Simulation summary

beta-Si3N4 [P63/m], Al on Si's site next to Hf on Si's site, charge 0, spin 1/2, about Cs symmetry, nucleus: Si with 4 N at 1.69 to 1.76 Å, 3.63 Å from the atom with the most spin, mean of 2 alike | PBEsol on HSE06 geometries | net spin on the atom (in its Voronoi cell) 0.001 electrons
4H-carborundum, O–Si complex (O_C–Si_C), 4H polytype, charge +1, spin 1/2, on the hexagonal site of C and the quasi-cubic site of C, about Cs symmetry, nucleus: Si with 4 Si at 2.15 to 2.20 Å, part of the defect, 3.12 Å from the atom with the most spin | DD-PBE0 on HSE06 geometries (remark: this charge is never the stable one) | net spin on the atom (in its Voronoi cell) 0.011 electrons
monoclinic HfO2 [P21/c], Y on Hf's site next to Y on Hf's site, charge -1, spin 1/2, about C1 symmetry, nucleus: Hf with 7 O at 2.05 to 2.21 Å, 2.09 Å from the atom with the most spin | PBEsol on HSE06 geometries (remark: a lower, rearranged state exists) | net spin on the atom (in its Voronoi cell) -0.013 electrons
α-quartz silicon(IV) oxide [#154], Hf–Cu complex (Hf_Si–Cuᵢ), charge +2, spin 1/2, about C1 symmetry, nucleus: Cu with 4 O at 1.89 to 2.24 Å, part of the defect and with the most spin | r2SCAN on HSE06 geometries | net spin on the atom (in its Voronoi cell) 0.693 electrons
diamond cubic elemental silicon [#227], Sn–Co complex (Sn_Si–Coᵢ), charge +1, spin 1, about C2v symmetry, nucleus: Si with 3 Si at 2.34 to 2.37 Å, 1 Co at 2.49 Å and 1 Sn at 2.57 Å, 2.49 Å from the atom with the most spin, mean of 2 alike | HSE06 hybrid DFT | net spin on the atom (in its Voronoi cell) 0.033 electrons | net s spin on the atom (in its PAW sphere) 0.002 electrons | net p spin on the atom (in its PAW sphere) 0.019 electrons | net d spin on the atom (in its PAW sphere) -0.003 electrons
HfZrO4 [Pc], F on O's site next to Sr on Hf's site, polar orthorhombic phase, Hf and Zr in alternate (001) planes, charge 0, spin 1/2, on the O site with 2 Hf and 1 Zr at a mean 2.11 Å, about C1 symmetry, nucleus: Hf with 7 O at 2.01 to 2.25 Å, 2.19 Å from the atom with the most spin | HSE06 hybrid DFT (remark: this charge is never the stable one; the defect's images may have set the spin's place) | net spin on the atom (in its Voronoi cell) -0.020 electrons | net s spin on the atom (in its PAW sphere) -0.001 electrons | net p spin on the atom (in its PAW sphere) -0.001 electrons | net d spin on the atom (in its PAW sphere) -0.019 electrons
m-zirconium(IV) oxide, F–Y complex (F_O–Y_Zr), charge -1, spin 1/2, on the O site with 3 Zr at a mean 2.09 Å, about C1 symmetry, nucleus: Zr with 7 O at 2.08 to 2.26 Å, 3.24 Å from the atom with the most spin | r2SCAN on HSE06 geometries | net spin on the atom (in its Voronoi cell) 0.159 electrons
α-germanium, C–S complex (C_Ge–S_Ge), at the measured lattice, charge +1, spin 1/2, about C3v symmetry, nucleus: Ge with 4 Ge at 2.44 to 2.46 Å, 3.52 Å from the atom with the most spin, mean of 3 alike | PBEsol on HSE06 geometries | net spin on the atom (in its Voronoi cell) 0.031 electrons
wurtzite zinc monoxide, Cu–Sn complex (Cu_Zn–Sn_Zn), charge +2, spin 1/2, about C1 symmetry, nucleus: Cu with 4 O at 1.89 to 2.30 Å, part of the defect and with the most spin | DD-PBE0 on HSE06 geometries | net spin on the atom (in its Voronoi cell) 0.764 electrons